Computed values

We ran r2SCAN+rVV10 on Ca₈Bi₅Sb in No. 82 and found that its minimum Ca–Sb interatomic distance is 3.18 Å and its minimum Ca–Bi interatomic distance is 3.22 Å.
We ran r2SCAN+rVV10 on WMo₂Te₄Se₂ in No. 156 and found that its band gap pressure coefficient is 55.8 meV/GPa, its computed band gap volume deformation potential is -1.75 eV, its computed hydrostatic deformation potential of the lowest direct gap (dE/d ln V) is -1.75 eV and its bulk modulus is 31.4 GPa.
We ran r2SCAN+rVV10 on YCl2 in R3m and found that its 11 component of the elastic stiffness tensor in Voigt notation is 86.0 GPa, its 12 component of the elastic stiffness tensor in Voigt notation is 26.6 GPa, its 13 component of the elastic stiffness tensor in Voigt notation is 8.2 GPa, its 33 component of the elastic stiffness tensor in Voigt notation is 29.9 GPa, its 44 component of the elastic stiffness tensor in Voigt notation is 7.6 GPa and its 14 component of the elastic stiffness tensor in Voigt notation is 1.8 GPa.
When La₁₂Ni₆Ag in No. 204 is calculated with r2SCAN, the average Bader volume of La is 28.5 Å3, the average Bader volume of Ni is 22.5 Å3 and the average Bader volume of Ag is 40.2 Å3.
We ran r2SCAN on SrHfGe₂O₇ in No. 5 and found that its 5d-projected electron count per Hf site in the occupied bands is 1.7, its Hf 5d-band center vs. VBM (occupied states) is -2.88 eV, its 4s-projected electron count per Ge site in the occupied bands is 0.5, its Ge 4s-band center vs. VBM (occupied states) is -6.87 eV, its 4p-projected electron count per Ge site in the occupied bands is 1.0 and its Ge 4p-band center vs. VBM (occupied states) is -3.77 eV.
When YInTe₂ in No. 12 is calculated with r2SCAN+rVV10, the conduction-band density-of-states effective mass is 1.1 m0, the electron effective density of states (Nc) at room temperature is 2.7e+19 cm⁻³, the energy separation to the next conduction band is 0.11 eV, the hole eff. mass is 0.42 m0, the density-of-states mass md* for holes is 0.69 m0 and the effective density of states in the valence band at room temperature is 1.4e+19 cm⁻³.
When WNi₉Ga₂ in No. 123 is calculated with r2SCAN, the EFG tensor eigenvalue Vzz for W is 5.44 ×10²¹ V/m², the ηQ(W) is 0.00, the EFG tensor eigenvalue Vzz for Ga is 0.69 ×10²¹ V/m², the ηQ(Ga) is 0.00, the magnitude of e²qQ/h at the Ga site is 2.87 MHz and the highest Ga NQR frequency is 1.44 MHz.
When Zr2BSe in R-3m is calculated with r2SCAN, the average Bader volume of Zr is 13.8 Å3, the average Bader volume of B is 17.8 Å3 and the average Bader volume of Se is 25.1 Å3.